Calculated properties

| Crystal | Symmetry | System | Functional | Remark | Isotropic ⁹¹Zr hyperfine coupling a [MHz] |
|---|---|---|---|---|---|
| monoclinic zirconium(IV) oxide | P2_1/c | nearest-neighbor H(i)–H(i) pair, charge -1, spin 1/2, about C1 symmetry, nucleus: Zr with 7 O at 2.05 to 2.28 Å, 5.72 Å from the atom with the most spin | DFT-HSE06 | hardly checked against measurements for such a metal; this charge is never the stable one; much of the isotropic part may be the PAW potential's error; the isotropic part is numerically unsure by about 3 MHz; the orbital term is left out, and may be large; the isotropic part lacks core polarization | -5.72 |
| ordered Hf0.5Zr0.5O2 | Pc | Al(Zr), polar orthorhombic phase, Hf and Zr in alternate (001) planes, charge 0, spin 1/2, about C1 symmetry, nucleus: Zr with 7 O at 2.03 to 2.31 Å, 4.79 Å from the atom with the most spin | DD-PBE0 on HSE06 geometries | a lower, rearranged state exists; the isotropic part is numerically unsure by about 3 MHz; the isotropic part lacks core polarization | -2.35 |